{"compound": "monoclinic NaZn₃(H₂AsO₄)(AsO₄)₂", "space_group": "C2/c", "method": "r²SCAN", "ΔHf [eV/atom]": -1.51}
{"compound": "Ir2Al8Ge", "space_group": "C2/m", "method": "r²SCAN", "Ge-site Vzz [×10²¹ V/m²]": -6.76, "Ge-site field-gradient asymmetry parameter": 0.91, "magnitude of CQ(Ge) [MHz]": 32.0, "highest NQR transition frequency for Ge [MHz]": 4.96}
{"compound": "orthorhombic Ca₅Au", "space_group": "Pnma", "method": "r²SCAN", "mean Bader atomic volume of calcium [Å^3]": 27.6, "mean Bader atomic volume of gold [Å^3]": 68.2}
{"compound": "C13H16N4OS", "space_group": "P-1", "method": "r2SCAN+rVV10", "calculated VBM–CBM gap [eV]": 2.35}
{"compound": "orthorhombic Ca₃Ir₂Zn₃", "space_group": "Pnma", "method": "r²SCAN", "ΔHf [eV/atom]": -0.44}
{"compound": "tetragonal EuZnAsF", "space_group": "P4/nmm", "method": "r²SCAN", "rate of change of the band gap with pressure [meV/GPa]": -1.1, "calculated band gap volume deformation potential [eV]": 0.07, "calculated hydrostatic deformation potential of the lowest direct gap (dE/d ln V) [eV]": -0.07, "fractional change in magnetic moment per fractional change in volume": 0.04, "bulk modulus [GPa]": 60.8}
{"compound": "triclinic NiHCl₄", "space_group": "P1̄", "method": "r2SCAN+U+rVV10", "conduction-band effective mass [m_e]": 11.00}
{"compound": "hexagonal Nb₄C₂AsP", "space_group": "P6̄m2", "method": "r²SCAN", "ε2^inter(3 eV)": 15, "ε2^inter(5 eV)": 11}
{"compound": "orthorhombic Zr₂AuC", "space_group": "Cmcm", "method": "r²SCAN", "unscreened plasma frequency [eV]": 3.32, "root-mean-square Fermi velocity [×10⁵ m/s]": 3.29, "ρλ [×10⁻¹⁶ Ω m²]": 17.0, "ħω_p,min [eV]": 2.89, "maximum plasma energy ħω_p [eV]": 3.85, "product of resistivity and electron mean free path along the most favourable axis [×10⁻¹⁶ Ω m²]": 14.2}
{"compound": "orthorhombic Y₃AuC", "space_group": "Pnma", "method": "r²SCAN", "total spin magnetization with SOC [μB per formula unit]": 0.86}
{"compound": "hexagonal ScMnGe", "space_group": "P6̄2m", "method": "r²SCAN", "elastic constant C11 [GPa]": 165, "elastic constant C12 [GPa]": 41.3, "elastic constant C13 [GPa]": 63.0, "elastic constant C33 [GPa]": 169, "elastic constant C44 [GPa]": 84.1}
{"compound": "Y6C2NS3", "space_group": "C2/m", "method": "r²SCAN", "ε1 at 633 nm": 7.3, "imaginary dielectric function ε2(633 nm)": 4.9}
{"compound": "orthorhombic CdFeSnO₄", "space_group": "Imma", "method": "r2SCAN+U", "atomic volume [A^3/atom]": 13.0}
{"compound": "Ti2GaSi", "space_group": "P21/m", "method": "r²SCAN", "(ρλ)_max (worst transport axis) [×10⁻¹⁶ Ω m²]": 29.0}
{"compound": "tetragonal YZrRh₂", "space_group": "P4/mmm", "method": "r²SCAN", "ΔHf [eV/atom]": -0.81}
{"compound": "monoclinic NaAlNpO₅", "space_group": "C2/c", "method": "r²SCAN", "energy above the ground-state hull [meV per atom]": 76, "cohesive energy per atom [eV/atom]": 5.82, "crystallographic density Dx [g/cc]": 5.49, "DFT+SOC formation energy [eV/atom]": -2.950}